First-principles data

Calculations on Ta$_2$VIr$_3$Rh$_3$Zn$_3$ (Imm2, orthorhombic) with MACE-MPA-0 (machine-learned potential) yield a cell volume per atom of 15 Å³/atom.
Calculations on Sr3CaRu4P4 (I4mm) with PBEsol+DMFT yield a max. long-lived d moment (PM state) of 0.000 Bohr magnetons, a highest instantaneous on-site magnetic moment of the d electrons of 1.415 Bohr magnetons and a mass enhancement m*/m of 1.048.
Calculations on CaLaIn$_4$ (Imm2, orthorhombic) with r2SCAN+D3(BJ)-ATM yield an electronic DOS in a window of about ±0.2 eV centered on the Fermi energy of 0.507 states/eV per atom.
With r²SCAN, we obtain for Y2NiIn (P4/mmm) a c-axis resistivity scaling figure of merit (ρ$_{0λ}$) of 14.35 10⁻¹⁶ Ω m².